Within rVV10, Zr2Ti3N5 [C2/m] (at 1.5 GPa) is found to have a DOS within ~0.2 eV of EF of 0.420 states/eV per atom.
Hf3Ta3Al6C10 [P-3m1] was studied in SevenNet-l3i5 (machine-learned potential), where its VRH shear modulus G equals 113.8 GPa, its Hill-averaged Young's modulus equals 289.6 GPa, its elastic stiffness constant C11 equals 375.1 GPa, its elastic stiffness constant C12 equals 161.1 GPa, its elastic stiffness constant C13 equals 122.5 GPa and its elastic stiffness constant C33 equals 348.1 GPa.